DFT results

Within r²SCAN ΔSCF on r²SCAN+rVV10 geometries, an O atom (in C2HF3O2; bonded to H and C) of reacted CF3COOH (inserted into a surface Si-Si bond) on Si(100)-(2×1) slab with one OH at the same end of every dimer in a row and one H at the opposite end (adsorbate coverage of 0.85 per nm²) (remark: other products may be lower) is found to have an O 1s binding energy (referenced to the vacuum level of the adsorbate-free surface, calibrated to one measured line) of 537.73 eV.
Within HSE06 on r²SCAN+rVV10 geometries, polar o-HfO₂ co-doped on the cation sublattice with In (6.25%) and Nb (6.25%) (no applied stress, one quasirandom Hf₂₈In₂Nb₂O₆₄ supercell, single-domain homogeneous reversal by way of the T phase (P4_2/nmc)) (remark: the tetragonal structure is distorted) is found to have a calculated energy gap (at the transition state) of 4.74 eV.
Within B3LYP-D4/C-PCM with 12 explicit outer waters, [Co(C₅H₇O₂)(H₂O)₄]⁺ in aqueous solution (octahedral, quartet, ligand bound by 2 carbonyl O; ligand, in any protonation state: acetylacetonate) is found to have a mean bond length from Co to the ligand's carbonyl O of 2.054 Å, an average cobalt–water bond length of 2.160 angstrom, a no. of H-bonds donated to outer H₂O of 8 and a no. of H-bonds accepted from outer H₂O of 4.
the AsH₂ + SH dissociation channel of the isolated AsH₂(SH) molecule was studied in B2GP-PLYP-D3(BJ)//ωB97X-D3(BJ) (remark: not checked against measurements), where its bond dissociation energy at 0 K equals 2.50 eV.
CaHfO₃ with the perovskite structure (P21/m film in (001) orientation, strained +3% along both in-plane directions) was studied in GGA-PBEsol (remark: not checked against measurements), where its lowest zone-centre optical mode frequency (20-atom cell, LO–TO splitting neglected) equals 56 cm⁻¹ and its highest optic-mode wavenumber at the Brillouin-zone centre (cell of 20 atoms, LO–TO splitting omitted) equals 770 cm⁻¹.
A Zn atom (bonded to 6 O; to 5 O without the defect; 3.66 Å from the defect) at an O vacancy (charge 0; the missing O was bonded to 1 In and 2 Ga; nearest metals Ga at 1.2 Å, In at 1.9 Å, Ga at 2.1 Å, Ga at 3.3 Å and Zn at 3.4 Å) in amorphous In-Ga-Zn oxide (In:Ga:Zn = 2:1:2) was studied in LAK on r²SCAN geometries (remark: such values missed their lab check; a learned potential made the glass; it may ionize in a larger cell), where its ⁶⁷Zn quadrupolar coupling constant C_Q equals 17.7 MHz.
An O atom (in CHCl3MoO2; bonded to C and Mo; accepting an H bond from O; one of 2 alike) of the adsorbed product of the step O-MoCl4* + HCOOH → O-MoCl3(O2CH)* + HCl (earlier: MoCl5 binds at O-H and loses Cl as HCl) on (101) surface of α-cristobalite SiO₂ with a single-silanol density of 4.9 nm⁻² (adsorbate coverage of 0.61 per nm²) was studied in r²SCAN on r²SCAN+rVV10 geometries (remark: the product may have lower forms), where its ground-state QTAIM charge of O equals -1.17 e, its Q_Bader of O (final state, incl. core-hole charge) equals -0.70 e, its core-hole-induced increase in the adsorbate's Bader electron count (overestimates CT) equals 0.14 and its range (max − min) of O 1s shifts over like atoms in the initial-state approximation equals 0.26 eV.
O_ad on free-standing puckered single-layer GeS was studied in r²SCAN+rVV10 (remark: one charge is never the lowest in HSE06 (negative U); an unsure charge correction; such values missed their lab check), where its E(2−/1−) - E_VBM equals 1.68 eV, its E_CBM - E(2−/1−) equals 0.30 eV and its absolute (-1/-2) transition level (vacuum level = 0) equals -3.66 eV.
A Li_{In} center in ZB indium(III) phosphide (overall spin moment 1 μB when the defect charge is -1, 0 μB when it is -2) was studied in HSE06 (remark: such barriers missed their lab check, and real ones can be far lower), where its classical electron-capture energy barrier from the crossing of the configuration-coordinate curves, initial charge -1 equals 0.21 eV.
An O atom (bonded to 2 In and 1 Zn; 3.17 Å from the defect) at interstitial H (charge +1; as a hydroxyl; nearest metals Zn at 2.5 Å, Zn at 2.5 Å, In at 2.7 Å, Ga at 3.0 Å and Ga at 3.0 Å) in amorphous InGaZnO₄ cooled from the melt at 270 K/ps was studied in r²SCAN (remark: not checked against measurements; a learned potential made the glass; without the cell's charged background, about 0.2 eV higher per unit of positive charge; with the core hole its sign may differ), where its initial-state O 1s core-level binding energy shift relative to the O average in the defect-free film equals -0.22 eV and its initial-state ΔBE(O 1s) vs. the same atom without the defect equals 0.16 eV.
carbon in-diffusion at Ir(111) (C areal density 1.7 nm⁻², initial state: most stable surface site, final state: most stable subsurface site no deeper than 2.15 Å) was studied in BEEF-vdW + harmonic transition-state theory on rescaled rev-vdW-DF2 geometries and vibrations, where its log10 k (k in s⁻¹) at 200 °C equals -4.7, its log10 k (k in s⁻¹) at 300 °C equals -1.6 and its log10 k (k in s⁻¹) at 400 °C equals 0.6.
Within r²SCAN+rVV10//rev-vdW-DF2, RhCl(PF₃)₂* dissociation into RhCl(PF₃)* and PF₃* on Si-precovered Rh(111) (10.2 Si/nm²) (slab cell with a surface area of 1.57 nm²) (remark: the same calculation in rev-vdW-DF2 missed its lab check on clean surfaces' barriers; the surface itself rearranges; only an estimate, as no saddle converged; the slab's lower magnetic state isn't used; the clean surface's value is doubtful) is found to have a ΔΔE_TS (covered − clean, each vs. gas phase) of -0.01 eV.
an isolated pair of neutral Zn and Nb atoms (lowest electronic state found, head-on collision, by centre-of-mass energy) was studied in scalar-relativistic ωB97M-V (remark: not checked against measurements), where its distance of closest approach at 1 eV equals 2.109 angstrom, its distance of closest approach at 3 eV equals 1.907 angstrom, its distance of closest approach at 10 eV equals 1.627 angstrom, its distance of closest approach at 30 eV equals 1.348 angstrom, its distance of closest approach at 100 eV equals 1.061 angstrom and its distance of closest approach at 300 eV equals 0.822 angstrom.
Within ωB97M-V//r²SCAN+rVV10, the etch step (*Ge)2SiF2 + HF(g) + H2O(g) → (*Ge)SiF3 + *GeH + H2O(g) (HF breaking the Si-Ge back bond, with H2O as the proton's relay; once the site has reacted with 1 HF) on Si0.5Ge0.5(100)-(2×1), with one H on each dimer atom (at a site where one Si atom starts bonded to F at 1.60, F at 1.60, Ge at 2.37, Ge at 2.37 Å, 1.22 nm² cell) (remark: r2SCAN+rVV10 missed its lab check on barriers; a higher saddle may lie on the way; one random arrangement of the alloy; the saddle covers only a later part of the step) is found to have an activation energy from the adsorbed state of 1.26 eV and a ΔETS (relative to the separated reactants) of 0.45 eV.
Within PBE0-D3(BJ)/SMD//B3LYP-D4, the aqueous cleavage of the Si-C bond of Si(OH)3-C(SiH3)3 (a cluster model of SiC or SiCO) by HF (3 further explicit waters, etchant at 1 mol/L, associative path) (remark: this method missed its lab check; rough, as its top isn't a saddle) is found to have a free energy of activation ΔG_act (25 °C, max. rise from reactants or any prior minimum) of 101.8 kJ mol⁻¹ and a log10 of the reaction rate per bond in 1/s from the Eyring equation at 25 °C with 1 M etchant of -5.0.
Within HSE06, the N_O defect in a-In-Ga-Zn-O with a cation ratio of In:Ga:Zn = 10:1:1 (O site initially coordinated by four In (2.15, 2.15, 2.21, 2.21 Å), Fermi level at the CBM, chemical potentials from ½N₂ and ½O₂) (remark: a learned potential made the glass; not checked against measurements, and a related check on crystals missed; one site in one model) is found to have a formation energy in charge state +1 of 5.91 eV and a formation energy in charge state -1 of 3.92 eV.
hydrolysis of the Si–Sn bond in the SiGeSn cluster model SiF₃-SnH₃ by H2O in aqueous solution (+3 explicit H2O, pure H2O, associative) was studied in PBE0-D3(BJ)/SMD//B3LYP-D4 (remark: this method missed its lab check; in ωB97M-V/SMD it lies below a neighboring minimum, so is no barrier from that side), where its TS2 free energy referenced to the free reactants (H-transfer step, T = 25 °C) equals 12.6 kJ mol⁻¹.
Within optB88-vdW//rev-vdW-DF2, the reaction CH2OH* → CHOH* + H* on Pt(111) (remark: not checked against measurements) is found to have a ΔE of reaction with adsorbates at infinite separation of -0.14 eV.
the aqueous oxidation of the Ge-H bond of Ge(OH)3-H by HO2⁻ (3 further explicit waters, etchant at 1 mol/L, multistep oxidation) was studied in r²SCAN-D4/SMD//B3LYP-D4 (remark: this method missed its lab check; the change with temperature is unreliable; ωB97M-V's barriers for Ge and SiGe are far above those from measured etch rates), where its log10 of the reaction rate per bond in 1/s from the Eyring equation at 80 °C with 1 M etchant equals 5.0.
Within scalar-relativistic r²SCAN, an isolated neutral In–Ba atom pair (best candidate found for the electronic ground state) is found to have a ΔE from the lowest to the next-lowest electronic configuration found at R = 1.8 Å of 0.59 eV, a ΔE from the lowest to the next-lowest electronic configuration found at R = 2 Å of 0.38 eV, a ΔE from the lowest to the next-lowest electronic configuration found at R = 2.2 Å of 0.13 eV, a ΔE from the lowest to the next-lowest electronic configuration found at R = 2.4 Å of 0.21 eV, a ΔE from the lowest to the next-lowest electronic configuration found at R = 2.6 Å of 0.56 eV and a ΔE from the lowest to the next-lowest electronic configuration found at R = 2.8 Å of 0.86 eV.
Within LC-ωPBE-D3(BJ)/SMD//B3LYP-D4, the wet-etch step in which aqueous OH⁻ breaks the Ge-Si bond of the SiGe cluster model GeH(SiH₃)₂-SiH₃ (3 additional explicit water molecules, 1 M etchant, direct pathway without adduct formation) (remark: this method missed its lab check; ωB97M-V's barriers for Ge and SiGe are far above those from measured etch rates) is found to have a free energy of activation ΔG_act (25 °C, max. rise from reactants or any prior minimum) of 141.2 kJ mol⁻¹ and a log10 of the reaction rate per bond in 1/s from the Eyring equation at 25 °C with 1 M etchant of -11.9.
BiAlO₃ in the hexagonal 4H structure (stress-free, space group Cmc21) was studied in r²SCAN+rVV10 (remark: not checked against measurements; the 4H hexagonal cell's phonons weren't tested), where its shortest cell length equals 5.444 angstrom, its middle lattice parameter equals 5.444 angstrom, its largest of the lattice constants a, b and c equals 9.530 angstrom, its volume per f.u. equals 62.67 Å3 and its maximum atomic displacement from ideal positions equals 1.02 angstrom.
Within r²SCAN+rVV10, the etch step HCl(g) → Cl (on 1 Si) + H (on 1 N) (HCl splitting its H-Cl bond, starting over Si and N) on clean β-Si₃N₄(0001) surface (A_cell = 1.50 nm²) (remark: not checked against measurements; the surface is metastable, as it has a lower form) is found to have an E_ads = E(surface + reactant) − E(surface) − E(reactant) of -0.78 eV and an energy change on forming the product from the separated reactants of -3.65 eV.
MoOCl₃ adsorbed on Mo(110) with an Cl precoverage of 5.3 nm⁻² (slab cell with a surface area of 1.12 nm²) was studied in rev-vdW-DF2 (remark: the layer rearranges into a higher form than its reference, and a lower one may exist; it may split as it lands), where its minimum Mo(ads)-Mo(surf) bond distance equals 2.31 angstrom, its closest Cl(ads)–Mo(surf) contact equals 2.47 angstrom, its closest O(ads)–Mo(surf) contact equals 2.02 angstrom, its longest molybdenum-chlorine bond length in the adsorbate equals 2.67 angstrom and its Mo–O bond distance in the adsorbate equals 1.98 angstrom.